Computed values

Formula & Space group & Functional & Formation energy [eV/atom] \\
\hline
RbBe2F5 & P321 & r2SCAN & -3.43 \\
Na2MgTiS4 & I-4 & r²SCAN+rVV10 & -1.47 \\